Task: estimate the r2SCAN result for the (001) surface of Fe2Pt2Ni5 [C2/m] (18.7 Å film).
Answer: density of electronic states g(E) within roughly 0.2 eV on either side of the Fermi level 0.846 states/eV per atom, degree of spin polarisation around EF -64.73 % and maximum local spin moment 3.282 Bohr magnetons

Task: estimate the HSE06 result for an O_F center (next to 1 Mn and 1 Ti) in Ti2MnF9 [P-3m1] (1 in 27).
Answer: calculated widest gap in the density of states around EF 1.622 eV, calculated E_LUMO − E_HOMO 0.457 eV, total spin moment per cell 17 Bohr magnetons and maximum local spin moment 4.419 Bohr magnetons

Q: What does r2SCAN give for AlSiO3(10-10) [P-31m] (8.2 Å film)?
A: The surface formation energy is 1.55 J/m2.

Q: What does PBEsol give for Au3Sn2Bi2(110) [C2/m] (4.0 Å film)?
A: The surface formation energy is 0.54 J/m2.

Q: What does optB88-vdW give for CaGa4 [Fmmm]?
A: The density of electronic states g(E) within roughly 0.4 eV on either side of the Fermi level is 0.234 states/eV per atom.

Task: estimate the HSE06 result for SrZnBiSb(100) [I4/mmm] (6.7 Å film).
Answer: work function Φ 4.15 eV

Task: estimate the DD-RSH-CAM result for ZnTe.
Answer: calculated widest gap in the density of states around EF 2.458 eV and calculated E_LUMO − E_HOMO 2.458 eV
In experiments on ZnTe (F-43m), the band gap is 2.26 eV (cubic, 300 K).

Task: estimate the MVS result for Ca2PtAu [Amm2].
Answer: density of electronic states g(E) within roughly 0.2 eV on either side of the Fermi level 0.342 states/eV per atom and mean Fermi velocity ⟨vF⟩ 7.091 10⁵ m/s